| Crystal | Symmetry | Case | Theory | Remark | Result |
|---|---|---|---|---|---|
| baddeleyite-type HfO2 | - | W-Ca pair (W_Hf–Ca_Hf), charge -1, spin 1/2, about C1 symmetry, nucleus: O with 1 W at 1.94 Å and 2 Hf at 2.14 to 2.16 Å, 1.94 Å from the atom with the most spin | DD-PBE0 on HSE06 geometries | - | isotropic ¹⁷O hyperfine coupling a 3.18 MHz; axial ¹⁷O hyperfine coupling b (A∥ = a + 2b) -5.15 MHz; quadrupole coupling eQVzz/h of ¹⁷O -2.66 MHz; net spin on the atom (in its Voronoi cell) 0.030 electrons |
| hafnon (HfO4Si) | - | B-Al pair (B_Si–Al_Si), charge -1, spin 1/2, about Cs symmetry, nucleus: O with 1 B at 1.62 Å and 2 Hf at 2.31 to 2.36 Å, with the most spin | DD-PBE0 on HSE06 geometries | - | isotropic ¹⁷O hyperfine coupling a -55.1 MHz; axial ¹⁷O hyperfine coupling b (A∥ = a + 2b) -129 MHz; quadrupole coupling eQVzz/h of ¹⁷O -13.6 MHz; net spin on the atom (in its Voronoi cell) 0.863 electrons |
| C-type O3Y2 | - | Al substitutional on Y, charge +1, spin 1/2, on the Y site with 6 O at a mean 2.28 Å, about C1 symmetry, nucleus: O with 3 Y at 2.23 to 2.34 Å, with the most spin | r2SCAN on HSE06 geometries | in a test radical the isotropic part was over 25% off the all-electron value | isotropic ¹⁷O hyperfine coupling a -82.0 MHz; axial ¹⁷O hyperfine coupling b (A∥ = a + 2b) -106 MHz |
| alpha-Al2O3 | R-3c | Hf-Hf pair (Hf_Al–Hf_Al), charge +1, spin 1/2, about D3 symmetry, nucleus: O with 4 Al at 1.81 to 1.98 Å, 4.49 Å from the atom with the most spin, mean of 6 alike | HSE06 | - | isotropic ¹⁷O hyperfine coupling a -1.12 MHz; axial ¹⁷O hyperfine coupling b (A∥ = a + 2b) -0.25 MHz; quadrupole coupling eQVzz/h of ¹⁷O 2.56 MHz; field-gradient asymmetry η 0.34; net spin on the atom (in its Voronoi cell) 0.001 electrons; net p spin on the atom (in its PAW sphere) 0.001 electrons |